Computed values

HSE06 on r2SCAN geometries gives an O atom (bonded to 1 In and 3 Zn at 1.97 to 2.15 Å) (the higher in coupling of 2 such) in a-InGaZnO<sub>4</sub> (cooling rate 270 K/ps) (defect-free, quenched sample 1) (remark: such values missed their lab check; a learned potential made the glass; the sign means little, as η is near 1) a quadrupole coupling C_Q of ¹⁷O of -2.03 MHz.

a collision-limit estimate on PBE0-D3(BJ) gives the gas-phase reaction Ge(EtCp)2 → Ge(EtCp) + EtCp (remark: not checked against measurements) a log10 of an upper bound on the high-pressure rate constant in s⁻¹ (200 °C) of -8.0, a log10 of an upper bound on the high-pressure rate constant in s⁻¹ (300 °C) of -2.9 and a log10 of an upper bound on the high-pressure rate constant in s⁻¹ (400 °C) of 0.6.

r2SCAN meta-GGA gives an O atom (bonded to 3 Ga; 2.32 Å from the defect) at interstitial H (charge -1; as a hydroxyl; nearest metals In at 2.6 Å, Ga at 2.6 Å, In at 2.6 Å, Ga at 2.9 Å and Ga at 3.3 Å) in amorphous multicomponent oxide with In, Ga and Zn cations in a mole ratio of 1:2:1 (remark: not checked against measurements; a learned potential made the glass; metals trap two of the electrons, and in HSE06 such forms are almost never as stable as charge +1; includes a lasting rearrangement of the glass; without the cell's charged background, about 0.2 eV higher per unit of positive charge; with the core hole its sign may differ) an initial-state O 1s binding-energy shift (relative to its element's mean in the defect-free film) of 0.26 eV and an initial-state O 1s binding-energy shift (relative to the same atom without the defect) of 0.48 eV.

r2SCAN meta-GGA gives carbon substituting for aluminum in sapphire (Al<sub>2</sub>O<sub>3</sub>) (neutral, 1 unpaired electron, C relaxed off the site) a displacement of C from the lattice site of 0.65 Å.

scalar-relativistic r2SCAN gives the isolated neutral Li–Li diatomic system (lowest electronic state found, spin-unrestricted) a net number of unpaired spins (0.6 Å apart) of 2, a net number of unpaired spins (0.7 Å apart) of 2, a net number of unpaired spins (0.8 Å apart) of 2, a net number of unpaired spins (0.9 Å apart) of 2, a net number of unpaired spins (1 Å apart) of 2 and a net number of unpaired spins (1.1 Å apart) of 2.

transition-state theory on CCSD(T)//PBE0-D3(BJ) gives the gas-phase reaction Si(NHEt)(NMe2)3 → Si(NH2)(NMe2)3 + C2H4 (remark: not checked against measurements) a log10 of the high-pressure rate constant in s⁻¹ (200 °C) of -19.0, a log10 of the high-pressure rate constant in s⁻¹ (300 °C) of -13.3 and a log10 of the high-pressure rate constant in s⁻¹ (400 °C) of -9.4.

TASK predicts that H_i near the interface of Al<sub>0.25</sub>Ga<sub>0.75</sub>N grown pseudomorphically on GaN(0001) (2.5 Å into the Al0.25Ga0.75N from interface 1, the Ga face, (0001), of GaN against Al0.25Ga0.75N, bonded to 1 N at charge +1, bonded to 3 Ga at charge -1) (remark: one site in one model; shallow levels aren't counted) has a stable charge with the Fermi level at the VBM of GaN of 1 e and a stable charge with the Fermi level at the CBM of GaN of -1 e.

HSE06 + Boltzmann transport with a constant mean free path gives Hf<sub>2</sub>GaSb<sub>3</sub> (No. 115) (r2SCAN structure) (remark: the same calculation in r2SCAN missed its lab check; the mean Hall coefficient's sign depends on the scattering that is assumed; so anisotropic that a polycrystal's value can lie far from the mean) an ordinary weak-field Hall coefficient at 295 K (negative if electron-like) (field along a) of 1.81 ×10⁻¹⁰ m³/C, an ordinary weak-field Hall coefficient at 295 K (negative if electron-like) (field along c) of 2.29 ×10⁻¹⁰ m³/C and an ordinary weak-field Hall coefficient at 295 K (negative if electron-like) (averaged over directions) of 1.97 ×10⁻¹⁰ m³/C.